When InPaBr6 (C2/m) is calculated with r2SCAN+rVV10 shifted to the HSE06 gap, the refractive index extrapolated to infinite wavelength is 2.05, the ε_∞ is 4.22, the index of refraction at 589 nm is 2.19, the Δn(λ → ∞) is 0.158, the birefringence at 589 nm is 0.243 and the direct absorption onset at α = 1 μm⁻¹ is 2.81 eV.
We ran r2SCAN shifted to the HSE06 gap on CuPuSnS3 (No. 11) and found that its refractive index extrapolated to infinite wavelength is 2.85, its ε_∞ is 8.10, its index of refraction at 589 nm is 3.31, its Δn(λ → ∞) is 0.082, its birefringence at 589 nm is 0.464 and its direct absorption onset at α = 1 μm⁻¹ is 1.79 eV.
When In2NpBr6 (No. 14) is calculated with r2SCAN+rVV10 shifted to the HSE06 gap, the refractive index extrapolated to infinite wavelength is 2.14, the ε_∞ is 4.60, the index of refraction at 589 nm is 2.39, the Δn(λ → ∞) is 0.008, the birefringence at 589 nm is 0.062 and the direct absorption onset at α = 1 μm⁻¹ is 2.08 eV.
When C11H19NO5 (No. 4) is calculated with r2SCAN+rVV10 shifted to the HSE06 gap, the refractive index extrapolated to infinite wavelength is 1.57, the ε_∞ is 2.48, the index of refraction at 589 nm is 1.59, the Δn(λ → ∞) is 0.015, the birefringence at 589 nm is 0.016 and the constringence is 65.
We ran r2SCAN shifted to the HSE06 gap on Tb3OsO7 (No. 63) and found that its refractive index extrapolated to infinite wavelength is 2.21, its ε_∞ is 4.88, its index of refraction at 589 nm is 2.34, its Δn(λ → ∞) is 0.116, its birefringence at 589 nm is 0.234 and its direct absorption onset at α = 1 μm⁻¹ is 2.66 eV.
When Nd2GdAuO6 (P-1) is calculated with r2SCAN shifted to the HSE06 gap, the refractive index extrapolated to infinite wavelength is 2.12, the ε_∞ is 4.50, the index of refraction at 589 nm is 2.18, the Δn(λ → ∞) is 0.237, the birefringence at 589 nm is 0.279 and the constringence is 25.
When RbNaGa2Br8 (No. 148) is calculated with r2SCAN+rVV10 shifted to the HSE06 gap, the refractive index extrapolated to infinite wavelength is 1.80, the ε_∞ is 3.24, the index of refraction at 589 nm is 1.84, the Δn(λ → ∞) is 0.015, the birefringence at 589 nm is 0.017 and the constringence is 30.
We ran r2SCAN+U shifted to the HSE06 gap on NaLiCoO3 (No. 15) and found that its refractive index extrapolated to infinite wavelength is 2.24, its ε_∞ is 5.04, its index of refraction at 589 nm is 2.56, its Δn(λ → ∞) is 0.479, its birefringence at 589 nm is 0.479 and its direct absorption onset at α = 1 μm⁻¹ is 2.34 eV.